Computed values

Crystal, Space group, Functional, Remark, Formation energy referenced to the P63/m phases of Ge₃N₄ and Si₃N₄ [meV/atom]
ordered Si₁.₅Ge₁.₅N₄, "Pm, no. 6", SCAN, doubtful: it includes the strain energy of another functional's geometry, 14.98
Si5GeN8, Pm, HSE06, doubtful: it includes the strain energy of another functional's geometry, 10.59